{"compound": "reaction MoO2(acac)2(g) + 2 N2H4(g) → Mo(s) + 4 HCN(g) + 6 CO(g) + 9 H2(g)", "system": "acac: acetylacetonate", "method": "RPBE//rev-vdW-DF2", "remark": "this method missed its lab check, putting depositions too far uphill", "electronic reaction energy [eV]": 12.82, "reaction free energy with each gas at 1 bar (200 °C) [eV]": -0.57, "reaction free energy with each gas at 1 bar (300 °C) [eV]": -2.83, "reaction free energy with each gas at 1 bar (400 °C) [eV]": -5.10}